1. TS2 structure on the Al–N cleavage pathway of AlCl2(H2O)-NHAl(OH)2(H2O) (a molecular model of AlN) reacting with HCl in water, 3 further explicit waters, etchant at 1 mol/L, its parts already together, a path on which the metal first binds the new group; at this point: Al-N breaks: ωB97M-V/SMD//B3LYP-D4 bond order (Wiberg) of the Al–N linkage to the departing fragment 0.10, central Al atomic charge (IAO) 1.07 e, leaving N atom charge (IAO) -1.07 e
2. aqueous Al(NH2)2(NH3)-NHAl(NH2)2(NH3), before any attack on the bond shown by the dash: ωB97M-V/SMD//B3LYP-D4 bond order (Wiberg) of the Al–N linkage to the departing fragment 0.46, central Al atomic charge (IAO) 1.43 e, leaving N atom charge (IAO) -1.05 e, E(HOMO) -8.547 eV, E_LUMO (possibly a diffuse state) 0.521 eV